Computed values

We ran r²SCAN on trigonal Li5Pt3Sb3 (space group P3m1) and found that its solar-weighted absorptance of a planar surface is 47 %, its quasi-static Q_LSPR (−ε1/ε2) at 633 nm is 0.16, its R(633 nm) is 54 %, its luminous transmittance in daylight (10 nm film) is 55 %, its variation of reflectance R with polarisation at 633 nm is 31 points and its plasma frequency anisotropy ωp,mid/ωp,max along the principal axes is 1.
We ran r²SCAN on trigonal Y5HfCu6Si6 (space group P-31m) and found that its solar-weighted absorptance of a planar surface is 47 %, its quasi-static Q_LSPR (−ε1/ε2) at 633 nm is 0.61, its R(633 nm) is 60 %, its variation of reflectance R with polarisation at 633 nm is 14 points and its plasma frequency anisotropy ωp,mid/ωp,max along the principal axes is 1.